First-principles data

Pt$_{2}$CuAl (Pmmm), Zn-on-Cu substitution (Zn$_{\mathrm{Cu}}$), 1/8 substitution | r²SCAN+rVV10 | density of states within about 0.4 eV of the Fermi level: 0.220 states/eV per atom
Cr$_{2}$TaNbC$_{4}$ (11-20) surface (R-3m), 4.6 Å slab | DFT (r2SCAN) | density of states within about 0.2 eV of the Fermi level: 0.484 states/eV per atom | spin polarisation near the Fermi level: 27.29 % | largest spin moment on one atom: 1.794 μB
CuAg$_2$PTe$_4$ (I$\bar{4}$), neutral silver vacancy defect (site 2 of 2), 32-atom cell, chemical potentials of the pure elements | PET-OMAD-S (machine-learned potential) | formation energy: 0.27 eV
CaBiO2Cl (P21/m), (010) surface, 4.1 Å film | DFT-LDA | theoretical band gap: 3.11 eV
Ta7NbC8 (R-3m), Cl substituting for C (site 1 of 4), 4.17% Cl | DFT (r2SCAN) | density of states within about 0.4 eV of the Fermi level: 0.306 states/eV per atom
H$_{2}$MnAsO$_{5}$ (C2/c), neutral vacant As site (Va$_{\mathrm{As}}$), 36-site supercell | DFT (r2SCAN) (remark: not the ground state) | net spin moment of the cell: 11 μB | largest spin moment on one atom: 2.723 μB
Hf3TaFe4 (P4/mmm), (110) surface, 10.9 Å film | r²SCAN+rVV10 (remark: doubtful: it includes the strain energy of another functional's geometry) | surface energy: 2.57 J/m2
Rb2Te5 (C2/m), (110) surface, 20.2 Å film | DFT (r2SCAN) | electron affinity: 2.84 eV
Cs$_{2}$AgCl$_{7}$ (I4/mmm) | r²SCAN+D4 (remark: doubtful) | hole mass (harmonic mean over directions): 0.981 m_e
LaYBi (001) surface (I4/mmm), 8.9 Å slab | hybrid DFT (HSE06) | density of states within about 0.2 eV of the Fermi level: 0.703 states/eV per atom
LaAuAsH (11-20) surface (P3m1), 6.5 Å slab | DFT (PBEsol) | ionization energy: 4.22 eV
Pd$_{5}$Ag$_{7}$ (100) surface (C2/m), 19.3 Å slab | WC | density of states within about 0.2 eV of the Fermi level: 0.393 states/eV per atom
Si$_{2}$GeSn (Ama2) | DFT (PBEsol) | volume: 24.0 Å³/atom
Ti3Cu2Al4 (C2/m) | DFT-LDA | density of states within about 0.2 eV of the Fermi level: 0.638 states/eV per atom
Cu$_{6}$Zn$_{6}$In (C2/m), neutral vacant Cu site (Va$_{\mathrm{Cu}}$) (site 2 of 2), 26-atom cell, μ$_{i}$ = μ$_{i}$(pure element) | hybrid DFT (HSE06) (remark: doubtful: it includes the strain energy of another functional's geometry) | formation energy: 0.89 eV
TiMnGaC (P-6m2), Si-on-C substitution (Si$_{\mathrm{C}}$), 1/8 substitution | DFT (r2SCAN) (remark: doubtful) | spin polarisation near the Fermi level: 5.64 % | net spin moment of the cell: 18.03 μB
Ca$_{2}$ZrSnS$_{6}$ (010) surface (P2$_{1}$/c), 7.0 Å slab | DFT (r2SCAN) | ionization energy: 6.11 eV
BaSr$_{3}$S$_{4}$ (110) surface (P4/mmm), 12.2 Å slab | DFT (r2SCAN) | ionization energy: 4.51 eV
PbCdSn$_{2}$TeSe$_{3}$ (Pmmm) | hybrid DFT (HSE06) | theoretical band gap: 0.00 eV
YNbIr$_{2}$Sb$_{2}$ (110) surface (Pmn2$_{1}$), 8.0 Å slab | TASK | electron affinity: 3.11 eV
MoAlSb, thin (100)-oriented layer, ~9 Å thick | DFT (PBEsol) | density of states within about 0.2 eV of the Fermi level: 0.807 states/eV per atom
Ti$_{3}$Mo$_{2}$Al (P4/mmm), neutral N interstitial (N$_{\mathrm{i}}$), 24-site supercell | vdW-DF3-opt1 | density of states within about 0.4 eV of the Fermi level: 0.924 states/eV per atom
Mg$_{5}$Rh$_{6}$Bi (010) surface (Cmmm), 13.2 Å slab | N12 (remark: doubtful: it includes the strain energy of another functional's geometry) | surface energy: 1.82 J/m2
L21 TiFe$_{2}$Si | rev-vdW-DF2 | volume: 11.3 Å³/atom